DFT results

Pd5NiGe3 [Amm2], -2.4% biaxial strain in the (001) plane
functional: r2SCAN meta-GGA
mean density of states in a window of roughly ±0.2 eV centred on EF: 0.222 states/eV per atom
ΔE vs. the undeformed cell: 9.726 meV per atom
mean in-plane stress σ∥ (positive = tensile): -4.436 GPa

Ni2GeSi [Pmn2_1], -1% (010) biaxial strain
functional: vdW-DF-C09
mean density of states in a window of roughly ±0.2 eV centred on EF: 0.300 states/eV per atom
ΔE vs. the undeformed cell: 1.528 meV per atom
mean in-plane stress σ∥ (positive = tensile): -1.893 GPa

Ga3Ge [Pm-3m]
functional: GGA-PBE
remark: doubtful
mean density of states in a window of roughly ±0.2 eV centred on EF: 0.351 states/eV per atom
⟨vF⟩: 11.60 10⁵ m/s

IrCo [P6_3/mmc], +2.4% (0001) biaxial strain
functional: GGA-PBE
remark: not the ground state
mean density of states in a window of roughly ±0.2 eV centred on EF: 1.479 states/eV per atom
⟨vF⟩: 2.968 10⁵ m/s
electron spin polarization in an energy window around EF: -19.32 %
highest spin magnetic moment among all atomic sites: 1.610 μ_B
ΔE vs. the undeformed cell: 26.81 meV per atom
mean in-plane stress σ∥ (positive = tensile): 12.91 GPa